First-principles data

Sr₁₆PbBi₇PtSc₇O₄₈ (P1̄), (100) surface by r2SCAN (remark: may be polar) => surface energy per unit area 1.25 J/m^2
Ag2CrO4 (Pnma), (010) surface, no spin by r2SCAN => surface energy per unit area 0.38 J/m^2